Calculated properties

crystal; space group; functional; result; observed
NH4P; P21/c, No. 14; CCSD(T) on pairs of molecules (with Hartree-Fock, MP2 and D4 for the rest); lattice energy from coupled cluster with singles, doubles and perturbative triples 48.6 kJ/mol; -
Na8Cd3S7; Cm, No. 8; r2SCAN; ΔH_f -1.07 eV atom⁻¹; -
SmInSn2; P4/mmm, No. 123; r2SCAN; mean atomic volume 26.0 Å³ per atom; -
Bi2MoO6; Fmm2, No. 42; HSE06; calculated E_gap 3.51 eV; Bi2MoO6 (Pca21): band gap = 2.8 eV